Simulation summary

With DFT-HSE06, we obtain for a (010) slab of Ta2Mo2C3 [C2/m] (4.6 Å film) (remark: doubtful) a density of states within about 0.2 eV of the Fermi energy of 0.313 states/eV per atom.

Calculations on a (001) slab of BaIr4In6 [I-42m] (9.9 Å film) with DFT-PBEsol yield a density of states within about 0.2 eV of the Fermi energy of 0.699 states/eV per atom.

With DFT-HSE06, we obtain for PtPd4 [I4/m] a density of states within about 0.2 eV of the Fermi energy of 1.315 states/eV per atom.

With DFT-r2SCAN, we obtain for a (110) slab of Sc2TiAs3 [I4/mmm] (8.0 Å film) a density of states within about 0.2 eV of the Fermi energy of 0.368 states/eV per atom.

With r²SCAN+D3(BJ), we obtain for Sc4Zn3Si [R-3m] a density of states within about 0.2 eV of the Fermi energy of 0.630 states/eV per atom.

With DFT-PBEsol, we obtain for the (100) surface of Ca2Pt2Ge [Fdd2] (9.7 Å film) a density of states within about 0.2 eV of the Fermi energy of 0.575 states/eV per atom.

Calculations on a (001) slab of θ-CuGa2 (17.3 Å film) with r²SCAN+D3(BJ) yield a density of states within about 0.2 eV of the Fermi energy of 0.363 states/eV per atom.

Calculations on the (001) surface of WMo2O6 [P42/mnm] (4.0 Å film) with DFT-HSE06 yield a density of states within about 0.2 eV of the Fermi energy of 0.140 states/eV per atom.

Calculations on a (10-10) slab of SrPtZn [P-62m] (6.3 Å film) with TASK yield a density of states within about 0.2 eV of the Fermi energy of 0.282 states/eV per atom.

Calculations on a (001) slab of Hf5Ru6Sn [Immm] (13.6 Å film) with DFT-HSE06 yield a density of states within about 0.2 eV of the Fermi energy of 0.336 states/eV per atom.

With HISS, we obtain for Sc4WRu5 [P4/mmm] a density of states within about 0.2 eV of the Fermi energy of 0.318 states/eV per atom.

With DFT-PBEsol, we obtain for a (11-20) slab of Hf4GeC2Bi [P-6m2] (6.7 Å film) a density of states within about 0.2 eV of the Fermi energy of 0.479 states/eV per atom.